Computed values

| Formula | Case | Theory | Remark | Peak energy of the proposed reaction pathway with respect to the adsorbed reactant [eV] | Highest energy on the proposed pathway, relative to the vapor-phase reactant [eV] |
|---|---|---|---|---|---|
| reaction MoO2(acac)2* → MoO(acac)2* + O* on Mo(110) precovered with 5.7 CH3 per nm² | 1.75 nm² cell, acac: acetylacetonate | r2SCAN+rVV10//rev-vdW-DF2 | the same calculation in rev-vdW-DF2 missed its lab check on clean surfaces' barriers; no saddle, and the path may rise further | 0.26 | -4.08 |